Q: What does rev-vdW-DF2//r2SCAN+rVV10 give for the etch step (*O)3Si(OSi(CH3)3) + HF(g) + HF(g) → (*O)3SiF + HF(g) + Si(CH3)3(OH)(g) (HF replacing OSi(CH3)3, with a second HF as the proton's relay) on a-SiO2 with 2.1 OSiMe3/nm² and 2.1 OH/nm² (Si site, reactant r(Si-O) = 1.59, 1.61, 1.65, 1.65 Å, rupture of the 1.59 Å bond, A_cell = 1.45 nm²) (remark: r2SCAN+rVV10 missed its lab check on barriers; one patch of a glass that a learned potential made; one site of one small amorphous model)?
A: The E_act (adsorbed reactants → TS) is 0.82 eV, the E(TS) − E(separated reactants) is -0.09 eV and the overall Ea (max. rise from any state to a later one, incl. desorption) is 1.03 eV.

Q: What does HSE06-D3(BJ)//r2SCAN+rVV10 give for the etch step (*Si)(*SiF)2SiF + H2O(g) → (*Si)(*SiF)2Si(OH) + HF(g) (H2O replacing F) on F-covered Si(110) with one adatom bound to each topmost Si (1.25 nm² supercell) (remark: r2SCAN+rVV10 missed its lab check on barriers)?
A: The E_act (adsorbed reactants → TS) is 1.18 eV, the E(TS) − E(separated reactants) is 0.86 eV and the backward activation energy Ea,b (adsorbed products as reference) is 0.42 eV.

Q: What does RPBE//r2SCAN+rVV10 give for the reaction Zn(CH3)2(g) → ZnCH3* + CH3* (dissociative adsorption; ZnCH3 goes to the Sb atom and CH3 to the Ga atom) at two bonded surface atoms (bare Ga and bare Sb) on clean GaSb(110) (1.58 nm² cell) (remark: r2SCAN+rVV10 missed its lab check on barriers)?
A: The barrier height referenced to the adsorbed state is 0.16 eV, the apparent activation energy (TS relative to the separated reactants) is 0.49 eV, the reverse barrier height Eb,rev is 0.73 eV and the overall barrier height, largest energy difference between any state and a later, higher one is 0.49 eV.

Q: What does rev-vdW-DF2//r2SCAN+rVV10 give for the etch step (*N)2(*NH)SiF + HF(g) + HF(g) → (*N)(*NH)SiF2 + *NH + HF(g) (HF breaking the Si-N back bond (to *N), with a second HF as the proton's relay) on (0001)-oriented β-Si3N4 covered by OH and NH species at respective areal densities of 6.0 and 6.0 per nm² (1.50 nm² supercell) (remark: r2SCAN+rVV10 missed its lab check on barriers; the surface is metastable, as it has a lower form)?
A: The E_act (adsorbed reactants → TS) is 1.17 eV.

Q: What does r2SCAN+rVV10 give for the reaction O-AlEt2* + H2O2 → O-AlEt(OEt)* + H2O (oxidant's insertion; following O-H* + AlEt3 → O-AlEt2* + C2H6; the grafted Al is bonded to one O and one OH of the surface) on α-Al2O3(0001), hydroxylated, 15.3 bridging OH groups/nm² (surface cell area 1.37 nm²) (remark: not checked against measurements)?
A: The barrier height referenced to the adsorbed state is 0.31 eV, the apparent activation energy (TS relative to the separated reactants) is -0.56 eV, the energy barrier of the reverse surface reaction, from adsorbed products is 4.44 eV and the effective energy barrier including the desorption step (largest climb from any state to any later state) is 0.50 eV.

Q: What does HSE06-D3(BJ)//r2SCAN+rVV10 give for the reaction CH2* → CH* + H* (decomposition of an adsorbed fragment; the group's H moves to a surface Ge atom that is two bonds from its site) bridging the two atoms of one dimer (Ge and Ge) on Ge(001) 2×1 surface without co-adsorbates (surface cell area 2.56 nm²) (remark: r2SCAN+rVV10 missed its lab check on barriers; other bonds change too; the surface rearranged as it relaxed)?
A: The activation barrier relative to the start of the reaction pathway is 2.74 eV and the reverse barrier height Eb,rev is 1.07 eV.

Task: estimate the r2SCAN+rVV10 result for the reaction OH* + EtOH → OEt* + H2O (surface group's replacement) on hydroxylated (111) surface of bixbyite-type In2O3, bearing 3.4 bridging OH groups per square nanometre (surface cell area 1.78 nm²) (remark: not checked against measurements; the barrier may be largely the molecule's release from another site).
Answer: barrier height referenced to the adsorbed state 0.48 eV, apparent activation energy (TS relative to the separated reactants) -0.82 eV, reverse barrier height with respect to an intermediate 0.25 eV and effective energy barrier including the desorption step (largest climb from any state to any later state) 1.14 eV

Task: estimate the rev-vdW-DF2//r2SCAN+rVV10 result for the reaction AsH3(g) + CH3* → AsH2* + CH4(g) (exchange with a surface group; the molecule's H atom bonds to the surface group's C atom, and the rest of the molecule stays on the surface) at a surface In atom at the trench's edge on otherwise clean InAs(001)-β2(2×4) surface (H on an adjacent As, 2.96 nm² surface cell) (remark: not checked against measurements).
Answer: barrier height referenced to the adsorbed state 1.00 eV, apparent activation energy (TS relative to the separated reactants) 0.57 eV, energy barrier of the reverse surface reaction, from adsorbed products 1.48 eV and effective energy barrier including the desorption step (largest climb from any state to any later state) 1.00 eV

Q: What does r2SCAN on r2SCAN+rVV10 geometries give for the reaction Si-O + CH3OH → Si-OCH3 + H-O of one molecule with one Si-O bond in BPSG dielectric containing three boron and two phosphorus atoms per 14 silicon atoms (represented by Si28B6P4O75) (attack at Si in 4-fold O coordination, leaving O attached to 1 P and 1 Si with a bond angle of 123°, at one 1.66 Å bond selected for a low-energy TS) (remark: barely checked against measurements; the glass is a bond-switching model; other bonds change too; probably about 0.2 eV too low, to judge by coupled cluster on molecules; a higher saddle may lie on the way)?
A: The ΔE‡ relative to the molecule's lowest minimum beside the bond is 0.66 eV.

Q: What does r2SCAN+rVV10 give for the etch step (*Ge)(*GeF)(*Si)SiF → (*Ge)(*Si)SiF2 + *Ge (F moving from its neighbour; once the site has reacted with 1 F2) on unpassivated Si0.5Ge0.5(100), p(2×2) buckled-dimer reconstruction (1.22 nm² supercell) (remark: this method missed its lab check on barriers; one random arrangement of the alloy)?
A: The ΔE‡ is 1.12 eV and the back-reaction barrier is 1.02 eV.

Q: What does r2SCAN+rVV10 give for the etch step (*Cl)(*SH)2ZnCl → the surface without it + ZnCl2(g) (ZnCl2 leaving; once the site has reacted with 2 HCl) on bare zinc-blende ZnS(110) (1.22 nm² cell) (remark: not checked against measurements; no saddle was found)?
A: The activation energy barrier is 1.24 eV.

Task: estimate the ωB97M-V//r2SCAN+rVV10 result for the reaction AsH3(g) → AsH2* + H* (dissociative adsorption; AsH2 goes to the Ga atom and H to the As atom) at two bonded surface atoms (bare Ga and bare As) on clean GaAs(110), strained by +1.5% in its plane (1.39 nm² cell) (remark: r2SCAN+rVV10 missed its lab check on barriers).
Answer: barrier height referenced to the adsorbed state 1.47 eV, apparent activation energy (TS relative to the separated reactants) 0.80 eV and reverse barrier height Eb,rev 1.58 eV

Task: estimate the r2SCAN+rVV10 result for the reaction H2O(g) → OH* + H* (dissociative adsorption; OH goes to the Ga atom and H to the N atom) at two top atoms that face each other across a trough (bare Ga and bare N) on clean GaN (10-10) (surface cell area 1.32 nm²) (remark: this method missed its lab check on barriers; no saddle was found).
Answer: activation barrier relative to the start of the reaction pathway 0.00 eV

Q: What does r2SCAN+rVV10 give for the reaction Mg-O + HF → Mg-F + H-O of one molecule with one Mg-O bond in MgAl2O4 glass (for the bond with the lowest-lying transition state identified) (remark: barely checked against measurements; a learned potential made the glass; probably about 0.2 eV too low, to judge by coupled cluster on molecules; the search is unsure in glasses with a metal; the molecule may have easier ways to react; the attacked bond doesn't fully break; includes the molecule's move from another atom, where it may react more easily)?
A: The ΔE‡ relative to the molecule's lowest minimum beside the bond is 0.12 eV.

Task: estimate the RPBE//r2SCAN+rVV10 result for the reaction O-H* + SiH2Cl2 → O-SiH2Cl* + HCl (first ligand exchange) on hydroxylated monoclinic ZrO2(-111), with 4.5 bridging OH per nm² (1.33 nm² cell) (remark: r2SCAN+rVV10 missed its lab check on barriers; a higher saddle may lie on the way; the saddle covers only part of the step).
Answer: barrier height referenced to the adsorbed state 0.26 eV, apparent activation energy (TS relative to the separated reactants) -0.06 eV and effective energy barrier including the desorption step (largest climb from any state to any later state) 0.84 eV

Task: estimate the r2SCAN+rVV10 result for the reaction NH3(g) → NH2* + H* (dissociative adsorption; NH2 goes to the In rest atom and H to the In adatom) at an adatom and the nearest rest atom (bare In and bare In) on clean InN(0001)-2×2 with In adatoms (1.30 nm² cell) (remark: this method missed its lab check on barriers; the path was followed in a higher electronic state).
Answer: barrier height referenced to the adsorbed state 1.51 eV and apparent activation energy (TS relative to the separated reactants) 0.09 eV